DFT results

At the HSE06 level, interstitial W in trigonal NbLiO3 (remark: a lower state may be missing; a further charge may be stable; the guest may have taken a host atom's site; this method missed its lab check) shows a highest thermodynamically stable charge state of 6 e.
According to HSE06, Ti at the Al position in cubic AlP (remark: this method missed its lab check) has a highest thermodynamically stable charge state of 1 e and a lowest stable charge state of -1 e.
At the r2SCAN with HSE06 band edges level, H at the N position in monoclinic indium aluminum nitride InAl7N8 (space group Cm) (an ordered alloy, on the 4b site with 3 Al + 1 In neighbours at a mean 1.92 Å) (remark: a further charge may be stable) shows a highest thermodynamically stable charge state of 2 e and a lowest stable charge state of 0.00 e.
According to r2SCAN with HSE06 band edges, Co at the Si position in zinc-blende GeSi (remark: a charge may not be stable; this method missed its lab check) has a highest thermodynamically stable charge state of 1 e.
According to DD-RSH-CAM, interstitial Si in 2H-WSe2 (space group P63/mmc) (remark: a lower state may be missing; a further charge may be stable; this method missed its lab check) has a highest thermodynamically stable charge state of 2 e and a lowest stable charge state of -2 e.
At the HSE06 level, Hf at the Ta position in B-Ta2O5 (remark: a further charge may be stable) shows a highest thermodynamically stable charge state of 1 e and a lowest stable charge state of -1 e.
At the HSE06 level, Zr at the Ga position in monoclinic Ga2O3 (on the 4i site with 6 O neighbours at a mean 2.00 Å) (remark: this method missed its lab check) shows a highest thermodynamically stable charge state of 1 e and a lowest stable charge state of 0.00 e.
According to HSE06, interstitial Fe in B3 AlAs (remark: a lower state may be missing; this method missed its lab check) has a highest thermodynamically stable charge state of 2 e and a lowest stable charge state of 0.00 e.
At the r2SCAN with HSE06 band edges level, Ta on Sc's site in ScAl7N8 (space group Cm) (an ordered alloy) shows a highest thermodynamically stable charge state of 2 e and a lowest stable charge state of -1 e.
At the DD-RSH-CAM level, W at the Nb position in B-Nb2O5 (space group C2/c) (remark: a lower state may be missing; a further charge may be stable) shows a highest thermodynamically stable charge state of 1 e and a lowest stable charge state of -1 e.
At the r2SCAN+rVV10 with HSE06 band edges level, Sn at the Sb position in rhombohedral Sb2Te3 (space group R-3m) (remark: this method missed its lab check) shows a highest thermodynamically stable charge state of 0.00 e and a lowest stable charge state of -1 e.
At the DD-RSH-CAM level, Cr at the Zr position in triclinic hafnium zirconium oxide HfZrO4 (space group P-1) (an ordered alloy) (remark: a charge may not be stable; this method missed its lab check) shows a highest thermodynamically stable charge state of 2 e.
At the r2SCAN with HSE06 band edges level, In at the Ba position in rhombohedral TiBaO3 (remark: this method missed its lab check) shows a highest thermodynamically stable charge state of 1 e and a lowest stable charge state of -1 e.
According to DD-RSH-CAM, interstitial Mo in monoclinic As2Se3 (space group P21/c) (remark: a lower state may be missing; this method missed its lab check) has a highest thermodynamically stable charge state of 3 e and a lowest stable charge state of -2 e.
According to r2SCAN with HSE06 band edges, interstitial W in polar orthorhombic HfO2 (space group Pca21) (remark: a lower state may be missing; a further charge may be stable) has a highest thermodynamically stable charge state of 6 e and a lowest stable charge state of 0.00 e.
According to r2SCAN with HSE06 band edges, Sc at the Al position in wurtzite AlN has a highest thermodynamically stable charge state of 1 e and a lowest stable charge state of 0.00 e.